DFT results

Q: What does DFT-HSE06 give for S on N's site next to Ti on Al's site in wurtzite AlN (P63mc) (charge +1, spin 1/2, about Cs symmetry, nucleus: Al with 4 N at 1.86 to 1.91 Å, 3.26 Å from the atom with the most spin, mean of 2 alike) (remark: the isotropic part lacks core polarization)?
A: The ²⁷Al principal hyperfine constant A_ii (smallest in magnitude) is 3.70 MHz, the intermediate-magnitude principal value of the ²⁷Al hyperfine tensor is 4.36 MHz and the aluminum-27 A-tensor principal value with the largest magnitude is 6.30 MHz.

Task: estimate the HISS result for an oxygen divacancy in m-HfO₂ (on the O site with 4 Hf neighbours at a mean 2.20 Å and the O site with 4 Hf neighbours at a mean 2.20 Å, net spin 0 μB at charge -2 and 1 μB at charge -3) (remark: the spin is unsure).
Answer: ΔQ (-2/-3) 1.73 amu^½ Å and largest atomic displacement between the -2 and -3 charge states 0.06 Å

Task: estimate the RPBE//rev-vdW-DF2 result for H₂* -> 2 H* on Al-terminated NiAl(100) (remark: not checked against measurements).
Answer: ΔE_r (each adsorbed species calculated separately) -0.84 eV

Task: estimate the optB88-vdW//rev-vdW-DF2 result for the surface reaction SiF₂_ads → SiF_ads + F_ads on tetragonal MoSi₂(110) terminated by both Mo and Si atoms (remark: the same calculation in rev-vdW-DF2 missed its lab check).
Answer: energy barrier for the surface reaction from the adsorbed initial state 0.91 eV and E_a,app (from the gas-phase reactant) -1.17 eV

Task: estimate the LAK ΔSCF on r2SCAN geometries result for an O atom (neighbours Zn at 1.91 Å (which has 4 O), In at 2.11 Å (5 O), In at 2.14 Å (5 O); 2.6 Å from the defect) at an O vacancy holding two H (charge 0; as two H on metals; the missing O was bonded to 4 Zn; nearest metals Zn at 1.7 Å, Zn at 2.0 Å, Zn at 2.1 Å, Zn at 2.6 Å and In at 3.1 Å) in indium zinc oxide (amorphous, 1 In per 5 Zn) (remark: not checked against measurements; a learned potential made the glass).
Answer: ΔE_B(O 1s) with respect to the pristine-film O average 0.19 eV

Q: What does RPBE//rev-vdW-DF2 give for the reaction Ru(PhEt)(chd)* → Ru(cyclo[CH2CHCHCHCHCH])(PhEt)* + H* on Ru(10-15) precovered with 11.8 H per nm² (1.69 nm² cell, PhEt: ethylbenzene, chd: 1,3-cyclohexadiene) (remark: the barrier may be too low, as DFT didn't follow the whole path)?
A: The transition-state destabilisation relative to the clean surface, both energies referenced to the gas (positive = less stable) is 2.22 eV.

Q: What does DFT-HSE06 give for an O interstitial near the Al₂O₃/Al₀.₂₅Ga₀.₇₅N(0001) interface (5.4 Å into the Al0.25Ga0.75N from interface 2, the N face, (000-1), of Al0.25Ga0.75N against Al2O3, bonded to 2 Al + 2 Ga at charge +2, bonded to 2 Al + 1 N at charge 0) (remark: one site in one model; includes a wider rearrangement of the stack; the defect moves or rebonds away from this site; this method missed its lab check; includes rebonding)?
A: The ΔQ (+2/0) is 13.9 amu^½ Å.

Task: estimate the HSE06 on r2SCAN+rVV10 geometries result for wurtzite Al0.67Sc0.33N with Zn on 2.08% of the cation sites and Hf on 2.08% of the cation sites (stress-free, one quasi-random Al30Sc16HfZnN48 cell, lowest unconstrained path found for polarization reversal in 48 formula units) (remark: not checked against measurements; its saddle is one of uniform reversal).
Answer: switching barrier E_b 65.7 meV per formula unit

Task: estimate the r2SCAN+rVV10 result for the band of the La-O stretch of O bonded to Hf and two La (mixed with the Hf-Cl stretch of Cl bonded to Hf; one mode per cell) at the reacting site after the step HfCl4 → HfCl3* + Cl* on adsorbate-free hexagonal La₂O₃(0001) (1.2 nm² cell) (remark: such values missed their lab check in r2SCAN+rVV10; other bonds also changed, which the equation doesn't show; the product may have lower forms; less sure, as it couples to atoms that were held).
Answer: harmonic frequency ω 335 cm⁻¹

Task: estimate the HSE06 on r2SCAN geometries result for an In atom (bonded to 6 O; 3.83 Å from the defect) at an O vacancy (charge +2; the missing O was bonded to 2 In and 2 Zn; nearest metals Zn at 2.3 Å, In at 2.4 Å, In at 2.4 Å, Zn at 2.7 Å and In at 3.8 Å) in indium zinc oxide (amorphous, 5 In per 1 Zn) (remark: such values missed their lab check, which had only other elements; a learned potential made the glass).
Answer: ¹¹⁵In NMR quadrupolar coupling parameter C_Q 194 MHz

Q: What does LAK on r2SCAN geometries give for Be-substituted 3C-SiC (F-43m, 1.56% of the Si sublattice, dopant concentration 7.6×10²⁰ cm⁻³) (periodic array of neutral dopants, at the undoped r2SCAN lattice, site symmetry 3m, no spin-orbit coupling) (remark: not checked against measurements; another form is close in energy, and other methods may prefer it; the mass is rough, as the band is strongly mixed)?
A: The doped-to-undoped band velocity ratio at the Fermi surface, corrected for supercell band folding is 0.85.

Q: What does harmonic transition-state theory on RPBE//rev-vdW-DF2 give for the reaction Co(iPr-amd)2* → Co(iPr-amd)* + iPr-amd* on Si-terminated CoSi2(111) precovered with 0.7 iPr-amd per nm² (1.49 nm² cell, iPr-amd: N,N'-diisopropylacetamidinate) (remark: a lower path may have been missed; only an estimate, as no saddle converged; may be too fast, as any rise to the separated fragments isn't counted; may be bound too weakly, as this method favours another spin)?
A: The log10 of the probability of reaction per impinging gas molecule at 300 °C, provided the layer does not block it is -48.6.

Q: What does rev-vdW-DF2 give for the band of the O-H stretch of weakly hydrogen-bonded OH bonded to Si (the lower in wavenumber of 2 such; one mode per cell) at the reacting site before the step O-H* + Ru(EtCp)(dmpd) → O-Ru(dmpd)* + EtCpH (dmpd = 2,4-dimethylpentadienyl) on Q³ α-cristobalite SiO₂(101) surface (4.9 SiOH nm⁻²) (1.6 nm² cell) (remark: such values missed their lab check in r2SCAN+rVV10)?
A: The harmonic frequency ω is 3540 cm⁻¹.

Q: What does r2SCAN+rVV10 give for polar orthorhombic (Pca21) HfO2 with Y on 6.25% of the cation sites and compensating vacancies on 1.56% of the O sites ((111) film at +3% biaxial strain, one quasi-random Hf30Y2O63 cell, uniform polarization reversal through the tetragonal structure) (remark: the tetragonal structure is no minimum here, so the path may pass by others)?
A: The mean anion–cation relative displacement is 0.443 Å and the path-averaged effective charge of an anion is -1.92 e.

Q: What does RPBE give for substitutional Ni on Si sites at the (131) twin boundary of C54-TiSi₂ (one solute atom per 0.73 nm², with a the shortest axis and c the longest) (remark: not checked against measurements)?
A: The Rice-Wang change in work of separation per solute atom, solute left in its as-cleaved position (negative if embrittling) is 0.55 eV.

Q: What does DFT-r2SCAN give for a Ga atom (bonded to 4 O; 2.88 Å from the defect) at interstitial H (charge +1; as a hydroxyl; nearest metals Ga at 2.4 Å, Ga at 2.5 Å, In at 2.6 Å, Ga at 2.9 Å and In at 3.3 Å) in indium gallium oxide (amorphous, 1 In per 2 Ga) (remark: such values missed their lab check; a learned potential made the glass; includes a lasting rearrangement of the glass)?
A: The NQCC C_Q for Ga-71 is 17.8 MHz and the asymmetry parameter η of the electric field gradient tensor is 0.66.